First-principles data

Calculations on the reactant-side complex on the gas-phase potential energy surface for MoO₂Br₂ + SiF(OH)(OSiH₃)₂ → MoO(OSiF(OSiH₃)₂)(OH)Br₂ (singlet; second reactant: a molecular model of a silanol beside a fluoride; surface modeled: silica) with ωB97X-D3(BJ) yield an interatomic distance R(H-O) for the bond cleaved during the reaction of 0.96 Å, a Mayer bond index of the H-O bond that the reaction cleaves of 0.91, a separation of the molybdenum and oxygen atoms between which the reaction forms a bond of 2.48 Å, a Mo-O Mayer bond order (bond formed by the reaction) of 0.17, a separation of the hydrogen and oxygen atoms between which the reaction forms a bond of 2.67 Å and a H-O Mayer bond order (bond formed by the reaction) of 0.00.